Calculated properties

With HSE06 on r2SCAN geometries, we obtain for an O atom (bonded to 3 In; 3.18 Å from the defect) at an O vacancy with one H 3.6 Å away (charge -1; as H on metal; the missing O was bonded to 3 In and 1 Zn; the metals nearest to the vacant site are In at 1.7 Å, In at 2.0 Å, In at 2.3 Å, In at 3.5 Å and In at 3.9 Å) in In-Ga-Zn oxide (amorphous, 10:1:1 metal atomic ratio) (remark: such values missed their lab check; a learned potential made the glass; it may ionize in a larger cell; metals trap two of the electrons, and in HSE06 such forms are almost never as stable as charge +1) a C_Q(¹⁷O) of 5.54 MHz.

Calculations on solid Cr(tBu-amd)2(C4H6N3) (C4H6N3 has SMILES Cc1n[n-]c(C)n1) (molecular crystal, space group C2/c, 2 formula units per primitive cell) with rev-vdW-DF2 (remark: this method missed its lab check on differences between like compounds; probably too high, as the crystal has no thermal expansion or disorder) yield an entropy change from crystal to vapour at 298 K and a pressure of 1 bar of 260 J/(mol K).

With r2SCAN-D4/SMD//B3LYP-D4, we obtain for the aqueous cleavage of the Ge-Ge bond of Ge(OH)2-Ge on an edge of a ten-atom cage cut from germanium and capped with H, as on a (100) face (a cluster model of germanium) by F⁻ (3 further explicit waters, etchant at 1 mol/L, associative path) (remark: this method missed its lab check) a Gibbs free energy of the product complex relative to the separated reactants at 25 °C of 51.0 kJ/mol.

Calculations on the (W_Hf + v_O) complex in ordered Hf₀.₅Zr₀.₅O₂ (space group Pc) (polar orthorhombic phase, Hf and Zr in alternate (001) planes, charge +3, spin 1/2, on the O site with 2 Hf and 2 Zr at a mean 2.19 Å, about C1 symmetry, nucleus: Hf with 7 O at 1.98 to 2.83 Å, 3.96 Å from the atom with the most spin) with r2SCAN on HSE06 geometries (remark: hardly checked against measurements for such a metal; the isotropic part lacks core polarization) yield a ¹⁷⁷Hf Fermi contact hyperfine interaction of 3.90 MHz and a ¹⁷⁷Hf anisotropic hyperfine parameter b (A∥ = a + 2b) of 0.47 MHz.

Calculations on an O atom (neighbours Zn at 1.95 Å (which has 4 O), Zn at 2.04 Å (4 O), In at 2.13 Å (5 O), In at 2.39 Å (3 O); 3.52 Å from the defect) at an O vacancy holding one H (charge -1; as H on metal; the missing O was bonded to 2 In and 2 Zn; nearest metals Zn at 1.9 Å, In at 2.1 Å, Zn at 2.4 Å, In at 2.5 Å and Zn at 2.9 Å) in non-crystalline In-Zn oxide of metal composition In:Zn = 1:2 with HSE06 ΔSCF on r2SCAN geometries (remark: not checked against measurements; a learned potential made the glass; it may ionize in a larger cell; metals trap two of the electrons, and in HSE06 such forms are almost never as stable as charge +1; includes a lasting rearrangement of the glass; without the cell's charged background, about 0.2 eV higher per unit of positive charge) yield a core-electron binding energy shift ΔCEBE of O 1s from the O mean in the defect-free film of -0.25 eV.

With TASK on r2SCAN geometries, we obtain for Al-site-doped AlN (P63mc, [Si]/([Si]+[Al]) = 2.78%, N_Si = 1.3×10²¹ cm⁻³) (periodic array of neutral dopants, at the undoped r2SCAN lattice, site symmetry m, no spin-orbit coupling) (remark: not checked against measurements; another form is close in energy, and other methods may prefer it) a host-core-aligned shift of the valence band maximum (VBM) with doping of -0.024 eV, a spectral weight P_Km(k) of the valence band edge state of 98 %, a Si-projected weight of the valence-band edge of 0.2 %, a valence band edge spin splitting (minority minus majority) of 0.010 eV, a ΔE_CBM (doped minus undoped, host cores aligned) of -0.036 eV and a spectral weight P_Km(k) of the conduction band edge state of 81 %.

With optB88-vdW//rev-vdW-DF2, we obtain for bond scission in Ta(CH₃)₃Cl₂* yielding Ta(CH₃)₃Cl* + Cl* on Al-terminated Al₃Ta(110) after adsorption of an additional 17.2 Al atoms nm⁻² (1.4 nm² cell) (remark: the same calculation in rev-vdW-DF2 missed its lab check on clean surfaces' barriers; it binds differently on the clean surface) an E_TS(covered) − E_TS(clean), both relative to the gas phase of 0.14 eV.

Calculations on Bi_Y in bixbyite Y₂O₃ (charge -1, spin 1/2, on the Y site with 6 O at a mean 2.28 Å, about C3 symmetry, nucleus: Y with 6 O at 2.19 to 2.38 Å, 3.56 Å from the atom with the most spin, mean of 3 alike) with DD-PBE0 on HSE06 geometries (remark: this charge is never the stable one) yield a spin density integrated over the atom's Voronoi cell of 0.001 electrons.

Calculations on a Zn atom (bonded to 4 O; 2.92 Å from the defect) at an O vacancy (charge +2; the missing O was bonded to 1 In, 2 Ga and 1 Zn; nearest metals In at 1.9 Å, Ga at 2.2 Å, Zn at 2.2 Å, Ga at 2.3 Å and Zn at 2.9 Å) in In-Ga-Zn oxide (amorphous, 2:1:1 metal atomic ratio) with r2SCAN meta-GGA (remark: such values missed their lab check; a learned potential made the glass) yield a ⁶⁷Zn NMR quadrupolar coupling parameter C_Q of 22.9 MHz and a quadrupolar asymmetry parameter η_Q of 0.60.

Calculations on the (Al_Si + v_Si) complex in 4H-SiC (space group P6₃mc) (on the hexagonal site of Si and the quasi-cubic site of Si, net spin 2 μB at charge -1 and 3 μB at charge -2) with DD-r2SCAN (remark: the same atoms are lower as another defect; the spin is unsure; may be a broken-symmetry spin state; the pair isn't bound at some charges) yield a (−1/−2) CTL above the VBM of 1.89 eV and a (−1/−2) CTL below the CBM of 1.61 eV.

With binary-encounter-Bethe (BEB) theory on G0W0 levels//ωB97X-D3(BJ), we obtain for gaseous In(O2CH)2 (name: bis(formato)indium) (remark: not checked against measurements) a total ionization cross section at an incident electron energy of 70 eV of 13.9 Å², a total ionization cross section at an incident electron energy of 100 eV of 14.2 Å², a total ionization cross section at an incident electron energy of 200 eV of 12.3 Å², a total ionization cross section at an incident electron energy of 500 eV of 7.80 Å² and a total ionization cross section at an incident electron energy of 1000 eV of 4.89 Å².

Calculations on gaseous FeCp2 (name: bis(cyclopentadienyl)iron) with binary-encounter-Bethe (BEB) theory on Hartree-Fock orbitals with an ωB97M-V threshold (remark: not checked against measurements; its ionization threshold is unsure) yield a total electron-impact ionization cross section at the peak of 25.6 Å² and an electron energy at the peak of the ionisation cross section of 78 eV.

Calculations on the reaction [Sn(OH)₆]²⁻ + C₂H₅NO₂ ⇌ [Sn(C₂H₄NO₂)(OH)₅]²⁻ + H₂O in aqueous solution (ligand, in any protonation state: glycinate) with LC-ωPBE-D3(BJ)/SMD//B3LYP-D4 with no outer waters (remark: not checked against measurements, and ωB97M-V/SMD's mean absolute error on binding constants is 9.3 log units) yield a log K at 25 °C of 3.9.

Calculations on the etch step *OH + *OH → *O + H2O(g) (H2O forming from OH and a neighbouring OH; once the site has reacted with 2 HCl) on bare β-Ga2O3(010) (1.37 nm² cell) with RPBE//r2SCAN+rVV10 (remark: not checked against measurements; includes a rearrangement after desorption; the surface is metastable, as it has a lower form) yield a desorption energy of the gas-phase product of 0.96 eV.

Calculations on an O atom (bonded to 3 Hf at 2.06 to 2.12 Å; 3.6 Å from the defect's centre; 2.0 Å into the amorphous HfO2 from the interface) at an O vacancy with added H (charge +1; at the interface) in a stack of amorphous HfO2 on amorphous SiO2 with r2SCAN ΔSCF on HSE06 geometries (remark: atoms' shifts narrowly missed their lab check; one small model of the interface) yield an O 1s CLS vs. the same atom with the defect absent of 0.20 eV.

With HSE06 hybrid DFT, we obtain for a vacant Ge site near the interface between a SiO₂ layer and the underlying Si₀.₇₅Ge₀.₂₅(001) held at the in-plane lattice constant of Si (4.7 Å into the Si0.75Ge0.25 from interface 2, at a site bonded to 1 Ge + 3 Si) (remark: one site in one model) a net spin magnetic moment in charge state 0 of 0.00 μB and a smallest Si-Ge spacing across the vacancy for defect charge 0 of 2.88 Å.

Calculations on an In atom (neighbours O at 2.06, 2.08, 2.15, 2.18 and 2.23 Å; nearest metal Ga at 3.06 Å; 2.29 Å from the defect) at an O vacancy (charge +2; the missing O was bonded to 1 In and 2 Ga; nearest metals Ga at 2.1 Å, In at 2.3 Å, Ga at 3.1 Å, Ga at 3.5 Å and In at 3.6 Å) in non-crystalline In-Ga oxide of metal composition In:Ga = 1:5 with r2SCAN meta-GGA (remark: such values missed their lab check, which had only other elements; a learned potential made the glass) yield a ¹¹⁵In quadrupolar coupling constant C_Q of 191 MHz and a quadrupolar asymmetry parameter η_Q of 0.67.

With HSE06 on r2SCAN+rVV10 geometries, we obtain for polar o-HfO₂ with 6.25% of the cations replaced by Sc and 1.56% of the O sites left vacant as compensation ((111) film at +2% biaxial strain, one quasi-random Hf30Sc2O63 cell, uniform polarization reversal with the polar and spacer layers swapping roles) (remark: not checked against measurements; may be too low, as this method's own top may lie elsewhere; another path to the same state is lower) a transition-state energy for polarization switching, relative to the initial polar state of 42.2 meV per formula unit.

With PBEsol ΔSCF on r2SCAN+rVV10 geometries, we obtain for a C atom (bonded to H and 2 C) of intact adsorbed acetylacetone (enol) on hydroxylated m-HfO₂(001) at a bridging OH coverage of 7.6 nm⁻² (coverage 0.95 per nm²) (remark: its lab check passed, but had no case like this; at best metastable, as a reacted form is lower) a C 1s binding energy (referenced to the vacuum level of the adsorbate-free surface, calibrated to one measured line) of 289.83 eV.

With LAK on r2SCAN geometries, we obtain for an O atom (bonded to 3 Ga; 3.02 Å from the defect) at an O vacancy holding two H (charge +2; as one H on metal and a hydroxyl; the missing O was bonded to 3 Ga; nearest metals Ga at 1.8 Å, Ga at 1.8 Å, Ga at 2.5 Å, Ga at 3.3 Å and Ga at 3.4 Å) in non-crystalline Ga-Zn oxide of metal composition Ga:Zn = 5:1 (remark: such values missed their lab check; a learned potential made the glass) a C_Q(¹⁷O) of 2.79 MHz.

Calculations on Te_O in monoclinic ZrO₂ (charge +2, on the O site with 3 Zr at 2.05 to 2.16 Å) with r2SCAN meta-GGA yield an atoms-in-molecules (AIM) charge of one oxygen atom 2.4 Å from the defect's center of -1.28 e, a Zr Bader charge averaged over 2 atoms located 2.5 Å from the center of the defect of 2.49 e, an atoms-in-molecules (AIM) charge of one oxygen atom 2.5 Å from the defect's center of -1.27 e, an atoms-in-molecules (AIM) charge of one zirconium atom 2.6 Å from the defect's center of 2.60 e, an atoms-in-molecules (AIM) charge of one oxygen atom 2.7 Å from the defect's center of -1.37 e and an O Bader charge averaged over 2 atoms located 2.8 Å from the center of the defect of -1.31 e.

Calculations on Re_Ti in rutile (TiO₂) (charge +3) with r2SCAN meta-GGA (remark: such values missed their lab check) yield an O 1s binding energy shift from the defect-free crystal in the initial-state approximation, for one atom 1.9 Å from the defect centre (lower value of 2 site types at this distance) of 0.83 eV, an initial-state O 1s core-level binding energy shift relative to the pristine crystal, averaged over 4 atoms at 1.9 Å from the defect center (higher value of 2 inequivalent site types at that distance) of 0.95 eV, an O 1s E_B(defective) − E_B(pristine) in the initial-state picture for an atom 2.0 Å from the defect centre of 0.43 eV, an initial-state ΔE_B(O 1s) w.r.t. perfect crystal (avg. of 4 atoms at r = 3.5 Å from defect center, lower-valued of 2 site types at this r) of -0.09 eV, an initial-state O 1s core-level binding energy shift relative to the pristine crystal, averaged over 3 atoms at 3.5 Å from the defect center (higher value of 2 inequivalent site types at that distance) of 0.01 eV and a mean initial-state O 1s binding energy shift of 2 atoms at 4.6 Å from the defect centre, relative to the pristine crystal of 0.17 eV.

Calculations on the band of the O-H stretch of weakly hydrogen-bonded OH bonded to Si (one mode per cell) at the reacting site before the step Al-O-H* + Hf(NMe2)4 → Al-O-Hf(NMe2)3* + HNMe2 (earlier: AlMe3 monomer binds at O-H and loses Me as CH4, then H2O replaces the grafted group's Me with OH, releasing CH4 (twice)) on α-cristobalite SiO2(101) with 4.9 single silanols per nm² (1.6 nm² cell) with r2SCAN+rVV10 (remark: such values missed their lab check in r2SCAN+rVV10) yield a harmonic normal-mode frequency of 3773 cm-1 and a harmonic freq. (deuterated, H → D) of 2748 cm-1.

With PBE0-D3(BJ)//ωB97X-D3(BJ), we obtain for the bimolecular gas-phase exchange W(CH₃)₆ + AlH₃ → WH(CH₃)₅ + AlH₂(CH₃) (remark: not checked against measurements) a H(products) − H(reactants) at 298 K of -53.0 kJ/mol.

Calculations on N on O's site in theta-Al2O3 (space group C2/m) (on the O site with 3 Al neighbours at a mean 1.83 Å, net spin 1 μB at charge +2 and 0 μB at charge +1, in a metastable form at charge +1) with HSE06 hybrid DFT (remark: such values missed their lab check) yield a 0 K emission peak width (FWHM) for capture of a CBM electron by the +2 charge state of 0.69 eV.

Calculations on a Ga atom (bonded to 5 O; 3.50 Å from the defect) at an O vacancy (charge +2; the missing O was bonded to 1 In and 2 Ga; nearest metals Ga at 2.1 Å, Ga at 2.2 Å, In at 2.9 Å, In at 3.3 Å and Ga at 3.4 Å) in non-crystalline In-Ga oxide of metal composition In:Ga = 1:2 with r2SCAN meta-GGA (remark: not checked against measurements; a learned potential made the glass; without the cell's charged background, about 0.2 eV higher per unit of positive charge; with the core hole its sign may differ) yield a Ga 1s binding energy shift in the initial-state approximation, relative to the Ga mean in the pristine film of -0.13 eV and an initial-state ΔBE(Ga 1s) vs. the same atom without the defect of 0.53 eV.

With r2SCAN meta-GGA, we obtain for an O atom (bonded to 3 Zn; 3.14 Å from the defect) at an O vacancy holding one H (charge +1; as H on metal; the missing O was bonded to 1 Ga and 3 Zn; nearest metals Zn at 1.8 Å, Zn at 1.9 Å, Zn at 2.8 Å, Ga at 3.0 Å and Zn at 3.2 Å) in non-crystalline Ga-Zn oxide of metal composition Ga:Zn = 1:2 (remark: such values missed their lab check; a learned potential made the glass; includes a lasting rearrangement of the glass; the sign means little, as η is near 1) a C_Q(¹⁷O) of -4.04 MHz and a quadrupolar asymmetry parameter η_Q of 0.99.

Calculations on initially bare Si(111), with adatoms and rest atoms (2×2), after adsorbing 1.3 F per nm² (1.53 nm² cell) with HSE06//r2SCAN+rVV10 (remark: r2SCAN+rVV10 missed its lab check on level shifts) yield a vacuum potential energy step change from the unmodified surface, relative to the deep-slab potential of 0.27 eV.

Calculations on MgZnO2 (Pmc21) with Cl on 1.56% of the O sites (6.6×10²⁰ cm⁻³) (ordered alloy, periodic array of neutral dopants, site beside 2 Mg and 2 Zn, at the undoped r2SCAN lattice, site symmetry m, no spin-orbit coupling) with LAK on r2SCAN geometries (remark: the same calculation in HSE06 missed its lab check; another form is close in energy, and other methods may prefer it) yield a Drude optical mass parallel to a for the undoped host bands rigidly filled with the same number of conduction electrons of 0.432 m0, a b-axis optical mass m*_opt (undoped host, rigid bands, same electron concentration) of 0.449 m0 and an optical effective mass for E ∥ c (pure host, rigid bands, equal electron count) of 0.442 m0.

Calculations on the reaction ZrCl4 → ZrCl3* + Cl* (dissociative adsorption) on bare Ge(100) with asymmetric dimers in a p(2×2) arrangement (1.28 nm² cell) with rev-vdW-DF2//r2SCAN+rVV10 (remark: not checked against measurements) yield an adsorption energy before reaction (negative if bound) of -0.90 eV, a reaction energy from separated reactants to product of -0.71 eV and a reaction energy for the lowest-energy site found, from separated reactants to product of -0.65 eV.

Calculations on the gas-phase dissociation SbCl2(OiPr) → SbCl2 + OiPr with CCSD(T)//ωB97X-D3(BJ) (remark: not checked against measurements) yield an energy required to break the bond at T = 0 K of 3.34 eV.

With r2SCAN meta-GGA, we obtain for an O atom (bonded to 2 In and 1 Ga; 3.58 Å from the defect) at an O vacancy with one H 4.1 Å away (charge -1; as H on metal; the missing O was bonded to 2 Ga and 1 Zn; the metals nearest to the vacant site are In at 2.0 Å, In at 2.1 Å, In at 2.4 Å, Ga at 2.8 Å and Ga at 3.5 Å) in amorphous InGaZnO4 (remark: not checked against measurements; a learned potential made the glass; it may ionize in a larger cell; metals trap two of the electrons, and in HSE06 such forms are almost never as stable as charge +1; without the cell's charged background, about 0.2 eV higher per unit of positive charge; with the core hole its sign may differ) an O 1s binding energy shift in the initial-state approximation, relative to the O mean in the pristine film of -0.53 eV and an initial-state ΔBE(O 1s) vs. the same atom without the defect of -0.34 eV.